Computed values

An O atom (neighbours Ga at 1.89 Å (which has 4 O), Zn at 2.06 Å (4 O), In at 2.27 Å (4 O), In at 2.45 Å (5 O); 2.45 Å from the defect) at an O vacancy (charge +1; the missing O was bonded to 3 In and 1 Ga; nearest metals In at 1.5 Å, In at 2.1 Å, In at 2.4 Å, Ga at 2.8 Å and In at 3.6 Å) in a-InGaZnO4 cooled at a rate of 270 × 10¹² K/s was studied in r2SCAN (remark: not checked against measurements; a learned potential made the glass; this form is never the stable one in HSE06), where its isotropic ¹⁷O hyperfine coupling equals -57.1 MHz, its principal ¹⁷O hyperfine value (smallest in size) equals -50.7 MHz, its principal ¹⁷O hyperfine value (middle in size) equals -50.8 MHz and its principal ¹⁷O hyperfine value (largest in size) equals -69.9 MHz.